[Boltzmann equation in PET-MAD, on a structure that the potential relaxed and DFT didn't] Zn3AsP (P42/nmc), temperature: 300: MLIP-predicted mean relative line width of the phonon modes at 300 K from the Peierls-Boltzmann equation = 9.26 %
[r²SCAN] La2GaGe2 (C2/m), (111) surface: surface energy γ = 0.96 J/m^2
[PBE0, of the electrons alone, at long wavelengths] LuBO3 (P-62c): optical anisotropy Δn = 0.040, n = 1.714
[HSE06] Si2ON2 (Cmc21): computed min. direct gap = 6.60 eV
[r2SCAN+rVV10] CsLaCuTe3(100) surface (Cmcm): surface energy γ = 0.46 J/m^2
[r2SCAN with the gap of G0W0 from r2SCAN, with independent particles] CsCaInS3 (Cmcm), gap: G0W0, wavelength: 193, period: 100, width: 30, height: 150: film n at 193 nm = 2.85, imaginary refractive index k of the film at 193 nm = 0.93
[r²SCAN] Be2Ge5N8 (C2/m): net magnetization = 0.00 Bohr magnetons per atom
[r2SCAN+U] HgHfV2O8 (P-1): bulk elastic modulus = 162 GPa
[r2SCAN+rVV10] GeSO4 (Pnma): rigidity modulus = 22 GPa, modulus of elasticity in tension = 53 GPa
[Boltzmann equation in r2SCAN+rVV10] AlSiCN (P3m1), temperature: 300, grain: 2: average κ_L at 300 K (BTE, r2SCAN) = 296.57 W/m-K, smallest principal value of the lattice thermal conductivity tensor at 300 K from the Boltzmann transport equation with r²SCAN = 231.67 W/m-K, r2SCAN Boltzmann-transport lattice thermal conductivity anisotropy (highest/lowest direction) at 300 K = 1.42, average phonon broadening relative to mode frequency at 300 K from the BTE with the r2SCAN functional = 0.18 %, relative coherence contribution to the lattice thermal conductivity at 300 K (BTE, r2SCAN) = 0.02 %, average lattice thermal conductivity at 300 K for a grain size of 2 nm (BTE, r2SCAN) = 4.43 W/m-K
[r²SCAN] Mg7Ga3 (P63mc): cell volume per atom = 20.8 Å^3/atom
[HSE06] SnSbTe3 (R-3): net magnetization = 0.00 Bohr magnetons per atom
[Boltzmann equation in r2SCAN+U] double perovskite La2MnTiO6 (remark: without scattering by spins): ratio of maximum to minimum directional lattice thermal conductivity at 300 K from the Boltzmann transport equation with r2SCAN+U = 1.37, lattice thermal conductivity along the least conductive direction at 300 K (BTE, r2SCAN+U) = 2.82 W/m-K, κ_l,avg (300 K, phonon BTE, r2SCAN+U) = 3.44 W/m-K
[r²SCAN] CuSi2BAs4 (I-42m): cell volume per atom = 18.6 Å^3/atom
[r²SCAN] NaGeN (P63mc), (20-21) surface (remark: may be polar): surface energy γ = 0.97 J/m^2
[r²SCAN] ScTaIr2Sb2 (I-42d): net magnetization = 0.00 Bohr magnetons per atom
[r²SCAN] CaMnSiS4 (C2/c): net magnetization = 0.00 Bohr magnetons per atom
[r²SCAN] CuAl6Ge2(11-20) surface (P-62m): surface energy γ = 0.75 J/m^2
[Eliashberg theory (on r2SCAN's linear response, with PBEsol's spin-orbit correction)] Ti4TaN3 (R-3m), spin-orbit: if heavy: isotropic Migdal–Eliashberg critical temperature = 0.4 K, anisotropic Migdal–Eliashberg critical temperature T_c (r²SCAN, SOC-corrected where applicable) = 0.4 K, λ_ep = 0.40, Allen-Dynes logarithmic average frequency ω_ln (r2SCAN, any SOC correction included) = 24.1 meV, Sommerfeld constant from r2SCAN with any spin-orbit coupling correction included = 9.82 mJ/(mol K²), r2SCAN London penetration depth λ_L in the clean limit, including any SOC correction = 68 nm
[r2SCAN+rVV10] NaMg4Ag3Sb4(221) surface (P-43m): surface energy γ = 0.73 J/m^2
[r²SCAN] Pd5Au7 (Immm): bulk elastic modulus = 167 GPa
[HSE06] TlGa13Te20 (R3): computed min. direct gap = 1.28 eV
[r2SCAN, harmonic] CaAlO(BO3) (Ccc2): lowest zone-center optical phonon frequency from r2SCAN (imaginary modes shown as negative) = 83 cm-1, ω_max(Γ) (r2SCAN, no LO-TO splitting) = 1383 cm-1, lowest r2SCAN vibrational frequency among modes that double the unit cell (negative for an imaginary mode) = 45 cm-1, largest imaginary phonon frequency (r2SCAN, given as negative, 0 if none) = 0 cm-1, ω_max (r2SCAN) = 1398 cm-1, first moment of the normalized r2SCAN phonon density of states = 516 cm-1
[r²SCAN] CdP2(100) surface (Pna21): valence band maximum below the vacuum level = 4.81 eV